Simulation summary

indium-doped wurtzite Ga₀.₇₅Sc₀.₂₅N (4.17% of cation sites), fully relaxed, single Ga₃₄Sc₁₂In₂N₄₈ SQS, single domain
functional: r2SCAN+rVV10
remark: this method missed its lab check
33 component of the piezoelectric strain tensor d: 9.2 pm/V
31 component of the piezoelectric strain tensor d: -3.7 pm/V
15 component of the piezoelectric strain tensor d: -3.6 pm/V
effective piezoelectric coefficient d33,f of a clamped film along c: 5.77 pm/V

cleavage of the MoO–Br bond in gas-phase MoOBr
functional: ωB97M-V//ωB97X-D3(BJ)
remark: not checked against measurements
0 K bond dissociation energy: 4.03 eV

[Si(OH)₄](aq) + C₂H₄O₂(aq) = [Si(C₂H₃O₂)(OH)₃](aq) + H₂O, ligand, in any protonation state: acetate
functional: ωB97M-V/SMD//B3LYP-D4 with no outer waters
remark: not checked against measurements, and ωB97M-V/SMD's mean absolute error on binding constants is 8.1 log units
decadic logarithm of Keq at 25 °C: -3.3
ΔrG° at 25 °C: 19.1 kJ/mol

ferroelectric Pca2_1 Hf₀.₅Zr₀.₅O₂(111) film sandwiched between Ru(0001) electrodes under short-circuit conditions, 6 cation planes thick, ordered alloy, hcp Ru strained to fit the film, abrupt single-domain model, polarization counted from cubic fluorite, with Y in place of all the outermost cations and 1/2 O removed for each outermost cation at its top interface, polarized toward the top interface, at the interface that the polarization points toward
functional: r2SCAN+rVV10
remark: not checked against measurements; the film reconstructed here
areal density of contacts between oxygen in the film and ruthenium in the electrode: 6.6 per nm²
shortest O(film)–Ru(electrode) distance: 2.06 Å
avg. contact length, film O to electrode Ru: 2.17 Å
areal density of contacts between yttrium in the film and ruthenium in the electrode: 30.9 per nm²
shortest Y(film)–Ru(electrode) distance: 3.00 Å
avg. contact length, film Y to electrode Ru: 3.44 Å

amorphous InGaZnO4 of low density (5.53 g/cm³), Ga atom (bonded to 4 O; 3.21 Å from the defect) at an O vacancy (charge +2; the missing O was bonded to 2 In and 1 Ga; nearest metals In at 2.1 Å, In at 2.5 Å, Ga at 2.6 Å, Ga at 3.2 Å and Zn at 3.6 Å)
functional: r2SCAN meta-GGA
remark: not checked against measurements; a learned potential made the glass; includes a lasting rearrangement of the glass; without the cell's charged background, about 0.2 eV higher per unit of positive charge; with the core hole its sign may differ
ΔEB(Ga 1s, initial state) with respect to the pristine-film Ga average: 0.18 eV
Ga 1s BE shift (initial state only, same atom, defective minus pristine): -0.03 eV

cyclo[CH(SiCl₃)CHCHCHCH]* → Cp* + SiCl₃* (* = adsorbed) on Si-terminated tetragonal MoSi₂(112)
functional: harmonic transition-state theory on RPBE//rev-vdW-DF2
remark: the saddle is mainly another motion than the bond's breaking
decadic logarithm of the forward rate coefficient in s⁻¹ at 200 °C: -3.7
decadic logarithm of the forward rate coefficient in s⁻¹ at 300 °C: -0.6
decadic logarithm of the forward rate coefficient in s⁻¹ at 400 °C: 1.5
log10 of the reaction probability per incident gas molecule at 300 °C: -15.2

β-phase Si₃N₄ (0001) surface with areal densities of 6.0 NH₂/nm² and 6.0 NH/nm², band of the antisymmetric N-H stretch of weakly hydrogen-bonded NH2 bonded to Si (one mode per cell) at the reacting site after the step N-H* + HfCp(NMe2)3 → N-Hf(C5H5)(NMe2)2* + HNMe2, cell covering 1.5 square nanometres
functional: GGA-PBEsol
remark: not checked against measurements; the product may have lower forms; rough, from few k-points
IIR per cell (in-plane, x + y): 130 km/mol

NH₃* adlayer on TiSi(210) (Si termination, b < c < a), 0.97 nm² of surface per periodic cell
functional: RPBE//rev-vdW-DF2
remark: not checked against measurements
mean adsorption energy per adsorbate at 7.2 per nm² (negative values mean binding): -0.08 eV
mean adsorption energy per adsorbate at 8.2 per nm² (negative values mean binding): 0.04 eV